Simulation summary

crystal  space group  case  method  remark  result  experiment
CaAgF3  R3c  -  r²SCAN  -  computed band gap E_g 2.81 eV  -
Ni6V6O20Cl  C2  -  r²SCAN+rVV10  -  computed widest band gap in the vicinity of the Fermi level 1.268 eV  -
tetragonal Nb-Ru-Cu compound NbRuCu  I4mm, no. 107  Ti substitutional on Nb, 1 out of 9  HSE  -  substitutional energy -0.93 eV  -
hexagonal Ta5CN4  P-6m2, no. 187  P substitutional on N (site 2 of 2), 1 out of 16  PET-MAD-S 1.6 (machine-learned potential)  -  substitutional energy 3.15 eV  -
tetragonal cesium sodium telluride CsNaTe(100) slab  P4/nmm, no. 129  slab thickness = 7.9 Å  GGA-PBEsol  -  ionization potential (IP) 3.84 eV  -
monoclinic Ga8P3As5  Cm, no. 8  N substitutional on P (site 3 of 3), 1 out of 6  HSE  doubtful: it includes the strain energy of another functional's geometry  substitutional energy 1.56 eV  -
tetragonal Ag6GeSO8  I41/amd, no. 141  Te substitutional on Ag (5-fold site), 1 out of 12  r²SCAN+D3(BJ)-ATM  -  substitutional energy 0.20 eV  -
monoclinic Ga6P5As  C2, no. 5  -  PET-OMAD-S (machine-learned potential)  -  elastic Debye temperature θ_D 382.4 K  -
orthorhombic Sc8C4S2TeSe  Imm2, no. 44  -  LDA  -  DOS within ~0.4 eV of E_F 0.168 states/eV per atom  -
trigonal Ta-Mo compound TaMo5  P-3m1, no. 164  -  r²SCAN+SOC  doubtful: it includes the strain energy of another functional's geometry  ΔH_f -0.09 eV atom⁻¹  -
tetragonal TiHfCN(110) slab  P4/mmm, no. 123  slab thickness = 8.8 Å  GGA-PBEsol  -  E_vac − E_F 3.18 eV  -
HfTaS2Se2  Cm  As substituting for Se (next to 3 Ta), 1 in 12  HSE06+D3(BJ)  -  DOS within ~0.4 eV of E_F 0.175 states/eV per atom  -
triclinic manganese aluminum telluride Mn3AlTe6  P1, no. 1  -  GGA-PBEsol  -  lattice parameter a 3.940 angstrom; b 6.846 angstrom; lattice parameter c 9.630 angstrom  -
TaS2  R-3m  Pt substituting for Ta, 1 in 8  BEEF-vdW  -  DOS within ~0.4 eV of E_F 0.484 states/eV per atom  -
tetragonal scandium silicide Sc5Si3  I4/mcm, no. 140  -  r²SCAN  -  lattice parameter a 10.63 angstrom; lattice parameter c 5.455 angstrom; crystal density 3.332 g cm⁻³; average distance from each atom to its closest neighbor 2.767 angstrom; shortest interatomic distance 2.728 angstrom  Sc5Si3 (Mn5Si3 type, P63/mcm): density = 3.3 g/cm³
tetragonal Ta-Nb compound Ta3Nb4(110) slab  I4/mmm, no. 139  slab thickness = 7.0 Å  r²SCAN  -  DOS within ~0.2 eV of E_F 1.196 states/eV per atom  -
monoclinic Co-Pt-Ni compound Co2Pt2Ni5  C2/m, no. 12  -  GGA-PBEsol  -  net magnetization 0.85 μB/atom  -
tetragonal lead tin sulfide Pb7SnS8  I4/mmm, no. 139  Sb substitutional on Pb (site 1 of 2), 1 out of 14  HSE  -  computed widest band gap in the vicinity of the Fermi level 0.660 eV; computed energy gap between occupied and unoccupied states 0.000 eV  -
orthorhombic strontium tungsten oxide Sr2WO4  Fmmm, no. 69  -  r²SCAN  -  DOS within ~0.4 eV of E_F 0.328 states/eV per atom  -
orthorhombic zirconium nitride Zr3N2  Immm, no. 71  neutral missing N atom, 35-atom supercell, Zr-rich conditions  GGA-PBEsol  -  E_f 0.21 eV  -
BaIrPdIn2  P4/nmm  neutral Ir interstitial, 30-atom cell  GGA-PBEsol  -  DOS within ~0.4 eV of E_F 0.529 states/eV per atom  -
monoclinic Hg2Zn2S3Se(010) slab  Cm, no. 8  slab thickness = 6.0 Å  WC  doubtful: it includes the strain energy of another functional's geometry  surface energy σ 0.40 J/m²  -
VNbCSn  P-3m1  -  vdW-DF2  -  DOS within ~0.4 eV of E_F 0.641 states/eV per atom  -
tetragonal Fe-Pt-Ni compound Fe7PtNi6  P4/mmm, no. 123  -  GGA-PBEsol  -  incompressibility 217 GPa  -